{"formula": "N2* on (CH3)3CN-precovered Mo(110), 2.9 (CH3)3CN nm⁻²", "case": "1.75 nm² cell", "xc": "RPBE//rev-vdW-DF2", "remark": "the same calculation in rev-vdW-DF2 missed its lab check on clean surfaces; the clean surface's cell may differ in width", "change in E_ads with respect to the pristine surface (positive = less strongly bound) [eV]": 0.30}
{"formula": "Ir(MeCp)(cod) adsorbed on Ir(211) precovered with 7.7 CO per nm²", "case": "1.82 nm² cell, cod: 1,5-cyclooctadiene", "xc": "optB88-vdW//rev-vdW-DF2", "remark": "the same calculation in rev-vdW-DF2 missed its lab check on clean surfaces; an adsorbate's ring lies on the surface, and has nearly left its metal; it binds differently on the clean surface", "change in E_ads with respect to the pristine surface (positive = less strongly bound) [eV]": 2.84}
{"formula": "H* on Co/Si-terminated CoSi(100) bearing 10.2 H* per nm²", "case": "1.56 nm² cell", "xc": "RPBE//rev-vdW-DF2", "remark": "the same calculation in rev-vdW-DF2 missed its lab check on clean surfaces; the clean surface's cell may differ in width", "change in E_ads with respect to the pristine surface (positive = less strongly bound) [eV]": 0.27}
{"formula": "HCO adsorbed on Ru(0001) precovered with 1.9 chd per nm²", "case": "1.59 nm² cell, chd: 1,3-cyclohexadiene", "xc": "RPBE//rev-vdW-DF2", "remark": "the same calculation in rev-vdW-DF2 missed its lab check on clean surfaces; an adsorbed state may be short-lived; the clean surface's cell may differ in width", "change in E_ads with respect to the pristine surface (positive = less strongly bound) [eV]": 0.02}
{"formula": "SiF adsorbed on Si-terminated tetragonal WSi2(112) precovered with 4.8 Cl per nm²", "case": "1.24 nm² cell", "xc": "r2SCAN+rVV10//rev-vdW-DF2", "remark": "the same calculation in rev-vdW-DF2 missed its lab check on clean surfaces; the surface itself rearranges", "change in E_ads with respect to the pristine surface (positive = less strongly bound) [eV]": -0.22}
{"formula": "Rh(CH3C(O)CHC(CH2)O)(acac)2 adsorbed on Rh(111) precovered with 23.5 B per nm²", "case": "1.57 nm² cell, acac: acetylacetonate", "xc": "optB88-vdW//rev-vdW-DF2", "remark": "the same calculation in rev-vdW-DF2 missed its lab check on clean surfaces; the surface itself rearranges; the layer rearranges into a lower form than its reference; the search may have missed a lower arrangement of the layer", "change in E_ads with respect to the pristine surface (positive = less strongly bound) [eV]": -0.97}
{"formula": "hydrogen adatom on Si-terminated MoSi2(112) (tetragonal) bearing 1.8 preadsorbed C6H6 groups per square nanometre", "case": "1.65 nm² cell", "xc": "RPBE//rev-vdW-DF2", "remark": "the same calculation in rev-vdW-DF2 missed its lab check on clean surfaces; an adsorbed state may be short-lived; the clean surface's cell may differ in width", "change in E_ads with respect to the pristine surface (positive = less strongly bound) [eV]": 0.19}
{"formula": "AlH3(N(CH3)3) adsorbed on Al/Ir-terminated IrAl(110) precovered with 3.9 Al per nm²", "case": "1.02 nm² cell", "xc": "RPBE//rev-vdW-DF2", "remark": "the same calculation in rev-vdW-DF2 missed its lab check on clean surfaces; the surface itself rearranges; it may split as it lands", "change in E_ads with respect to the pristine surface (positive = less strongly bound) [eV]": 1.59}
{"formula": "Co(CO)3(NO)(ads) on CoSi2(111) (Si-term., 3.6 CO/nm² preadsorbed)", "case": "1.12 nm² cell", "xc": "RPBE//rev-vdW-DF2", "remark": "the same calculation in rev-vdW-DF2 missed its lab check on clean surfaces; it binds differently on the clean surface", "change in E_ads with respect to the pristine surface (positive = less strongly bound) [eV]": 0.77}
{"formula": "SiH3Cl adsorbed on Si-terminated Mo3Si(110) precovered with 8.9 Si per nm²", "case": "1.35 nm² cell", "xc": "optB88-vdW//rev-vdW-DF2", "remark": "the same calculation in rev-vdW-DF2 missed its lab check on clean surfaces; it binds differently on the clean surface", "change in E_ads with respect to the pristine surface (positive = less strongly bound) [eV]": 0.95}
{"formula": "RhCl3 adsorbed on Si-terminated MnP-type RhSi(011) (axes b < a < c) precovered with 7.6 CH3 per nm²", "case": "1.58 nm² cell", "xc": "optB88-vdW//rev-vdW-DF2", "remark": "the same calculation in rev-vdW-DF2 missed its lab check on clean surfaces; the layer rearranges into a higher form than its reference, and a lower one may exist; an adsorbed state may be short-lived; it may split as it lands; the search may have missed a lower arrangement of the layer", "change in E_ads with respect to the pristine surface (positive = less strongly bound) [eV]": 2.47}